Calculated properties

Compound; Theory; Remark; Result
amorphous Ge36Si27Te37; r2SCAN with HSE06's shift; "a learned potential made the glass; this method failed a lab check: Tauc gap, between like materials"; calculated Tauc bandgap Eg 0.616 eV
a-Ge27Te24Se21S28 (at.%); r2SCAN with HSE06's shift; "a learned potential made the glass; this method failed a lab check: Tauc gap, between like materials"; calculated Tauc bandgap Eg 1.163 eV
a-ZrO2–Nb2O5 (96.4 mol% ZrO2, 3.6 mol% Nb2O5); r2SCAN with HSE06's shift; a learned potential made the glass; "calculated Tauc bandgap Eg 4.600 eV; refractive index (633 nm) 2.221"
a-Al2O3–MgO–SiO2 (42.9 mol% Al2O3, 47.1 mol% MgO, 10 mol% SiO2); r2SCAN with HSE06's shift; a learned potential made the glass; "calculated Tauc bandgap Eg 5.218 eV; refractive index (633 nm) 1.661"
a-GeO2–Ta2O5–TiO2–Al2O3 (75.7 mol% GeO2, 9 mol% Ta2O5, 11.3 mol% TiO2, 4 mol% Al2O3); r2SCAN with HSE06's shift; a learned potential made the glass; "calculated Tauc bandgap Eg 4.925 eV; refractive index (633 nm) 1.778"
a-ZrO2–La2O3–HfO2 (82 mol% ZrO2, 9.3 mol% La2O3, 8.7 mol% HfO2); r2SCAN with HSE06's shift; a learned potential made the glass; "calculated Tauc bandgap Eg 5.164 eV; refractive index (633 nm) 2.162"
a-HfO2–SiO2–La2O3 (56 mol% HfO2, 29.7 mol% SiO2, 14.3 mol% La2O3); r2SCAN with HSE06's shift; a learned potential made the glass; "calculated Tauc bandgap Eg 5.788 eV; refractive index (633 nm) 1.928"
a-HfO2–SiO2–Al2O3 (56.8 mol% HfO2, 37.9 mol% SiO2, 5.3 mol% Al2O3); r2SCAN with HSE06's shift; a learned potential made the glass; "calculated Tauc bandgap Eg 5.852 eV; refractive index (633 nm) 1.833"
a-Ge16Se75S9 (at.%); r2SCAN with HSE06's shift; "a learned potential made the glass; this method failed a lab check: Tauc gap, between like materials"; calculated Tauc bandgap Eg 1.705 eV
a-SnO2–Ga2O3–SiO2 (62.9 mol% SnO2, 14.3 mol% Ga2O3, 22.9 mol% SiO2); r2SCAN with HSE06's shift; a learned potential made the glass; "calculated Tauc bandgap Eg 2.867 eV; refractive index (633 nm) 1.919"
a-Ge28Te47S25 (at.%); r2SCAN with HSE06's shift; "a learned potential made the glass; this method failed a lab check: Tauc gap, between like materials"; calculated Tauc bandgap Eg 0.835 eV
a-Ta2O5–TiO2–Ga2O3 (79.6 mol% Ta2O5, 14.8 mol% TiO2, 5.6 mol% Ga2O3); r2SCAN with HSE06's shift; a learned potential made the glass; "calculated Tauc bandgap Eg 4.594 eV; refractive index (633 nm) 2.068"
a-Ta2O5–Nb2O5–TiO2–La2O3 (56.6 mol% Ta2O5, 14.2 mol% Nb2O5, 23 mol% TiO2, 6.2 mol% La2O3); r2SCAN with HSE06's shift; a learned potential made the glass; "calculated Tauc bandgap Eg 4.422 eV; refractive index (633 nm) 2.156"
a-Sn8Ge6Te86 (at.%); r2SCAN with HSE06's shift; "a learned potential made the glass; this method failed a lab check: Tauc gap, between like materials"; calculated Tauc bandgap Eg 0.347 eV
amorphous Sn79Si14Ga7 oxide; r2SCAN with HSE06's shift; a learned potential made the glass; "calculated Tauc bandgap Eg 2.519 eV; refractive index (633 nm) 1.979"
a-Ge20As13Te67 (at.%); r2SCAN with HSE06's shift; "a learned potential made the glass; this method failed a lab check: Tauc gap, between like materials"; calculated Tauc bandgap Eg 0.724 eV
amorphous Si12Ge7Se68S13; r2SCAN with HSE06's shift; "a learned potential made the glass; this method failed a lab check: Tauc gap, between like materials"; calculated Tauc bandgap Eg 1.747 eV
amorphous Ge28Si8Te64; r2SCAN with HSE06's shift; "a learned potential made the glass; this method failed a lab check: Tauc gap, between like materials"; calculated Tauc bandgap Eg 0.607 eV
a-SiO2–Al2O3–SrO (82.6 mol% SiO2, 8.7 mol% Al2O3, 8.7 mol% SrO); r2SCAN with HSE06's shift; a learned potential made the glass; "calculated Tauc bandgap Eg 6.917 eV; refractive index (633 nm) 1.498"
a-SiO2–Al2O3 (75 mol% SiO2, 25 mol% Al2O3); r2SCAN with HSE06's shift; a learned potential made the glass; "calculated Tauc bandgap Eg 6.400 eV; refractive index (633 nm) 1.509"
amorphous Sn65Zn22W13 oxide; r2SCAN with HSE06's shift; a learned potential made the glass; "calculated Tauc bandgap Eg 2.997 eV; refractive index (633 nm) 2.070"
a-SiO2–B2O3–Al2O3 (78.8 mol% SiO2, 15.8 mol% B2O3, 5.5 mol% Al2O3); r2SCAN with HSE06's shift; a learned potential made the glass; "calculated Tauc bandgap Eg 7.664 eV; refractive index (633 nm) 1.461"
a-Si0.76Y0.24O0.43N0.96; r2SCAN with HSE06's shift; a learned potential made the glass; "calculated Tauc bandgap Eg 4.345 eV; refractive index (633 nm) 1.997"
a-Ge5As14Sb28Se53 (at.%); r2SCAN with HSE06's shift; "a learned potential made the glass; this method failed a lab check: Tauc gap, between like materials"; calculated Tauc bandgap Eg 1.265 eV
a-Hf0.53Zr0.47O1.33N0.44; r2SCAN with HSE06's shift; a learned potential made the glass; "calculated Tauc bandgap Eg 3.590 eV; refractive index (633 nm) 2.361"
a-Ga10Si28Se62 (at.%); r2SCAN with HSE06's shift; "a learned potential made the glass; this method failed a lab check: Tauc gap, between like materials"; calculated Tauc bandgap Eg 2.298 eV
a-Al2O3–HfO2–SiO2 (51.5 mol% Al2O3, 28.8 mol% HfO2, 19.7 mol% SiO2); r2SCAN with HSE06's shift; a learned potential made the glass; "calculated Tauc bandgap Eg 5.982 eV; refractive index (633 nm) 1.730"
a-Ta2O5–La2O3 (82 mol% Ta2O5, 18 mol% La2O3); r2SCAN with HSE06's shift; a learned potential made the glass; "calculated Tauc bandgap Eg 4.779 eV; refractive index (633 nm) 2.092"
a-Ta2O5–SiO2 (38.9 mol% Ta2O5, 61.1 mol% SiO2); r2SCAN with HSE06's shift; a learned potential made the glass; "calculated Tauc bandgap Eg 5.009 eV; refractive index (633 nm) 1.785"
a-Si0.7Al0.3O0.52N0.89; r2SCAN with HSE06's shift; a learned potential made the glass; "calculated Tauc bandgap Eg 5.071 eV; refractive index (633 nm) 1.899"
a-Si22Te78 (at.%); r2SCAN with HSE06's shift; "a learned potential made the glass; this method failed a lab check: Tauc gap, between like materials"; calculated Tauc bandgap Eg 0.941 eV
amorphous Ti42Ta30Ge28 oxide; r2SCAN with HSE06's shift; a learned potential made the glass; "calculated Tauc bandgap Eg 4.400 eV; refractive index (633 nm) 2.124"